{"compound": "Zr3CN", "space_group": "No. 155", "system": "neutral Zr(i), 30-atom supercell, referenced to the pure elements", "method": "DFT-PBEsol", "formation enthalpy [eV]": 5.52}
{"compound": "PbFCl-type CaHBr", "system": "sheet, 1L", "method": "r²SCAN+D4", "IP [eV]": 7.20}
{"compound": "MnVO4", "space_group": "No. 65", "system": "(100) surface plane, d_slab = 12.7 Å", "method": "DFT-PBE", "mean NN distance [Å]": 1.841, "geometric slab thickness excluding atomic radii [Å]": 12.25, "minimum interatomic distance [Å]": 1.734}
{"compound": "Zr4PtZn", "space_group": "No. 12", "system": "(100) surface plane, d_slab = 5.4 Å", "method": "DFT (LDA)", "near-Fermi-level density of states (DOS, window half-width ≈ 0.2 eV) [states/eV per atom]": 1.394}
{"compound": "YScTa2O8", "space_group": "P2", "method": "r²SCAN+D3(BJ)-ATM", "enthalpy of formation [eV/atom]": -3.53}
{"compound": "InAlSb2", "space_group": "No. 156", "system": "neutral V(In), periodic cell with 36 atoms", "method": "DFT-PBEsol", "calculated widest gap in the density of states around EF [eV]": 0.294, "calculated HOMO-LUMO energy gap ΔEHL [eV]": 0.000}
{"compound": "D022 VPd3", "system": "(100) surface plane, d_slab = 5.7 Å", "method": "WC", "near-Fermi-level density of states (DOS, window half-width ≈ 0.2 eV) [states/eV per atom]": 1.114, "spin polarization near EF [%]": 63.48, "maximum atom-resolved spin moment [Bohr magnetons]": 1.983}
{"compound": "Al8As7Bi", "space_group": "No. 25", "method": "hybrid DFT (HSE06)", "calculated widest gap in the density of states around EF [eV]": 1.157, "calculated HOMO-LUMO energy gap ΔEHL [eV]": 1.157}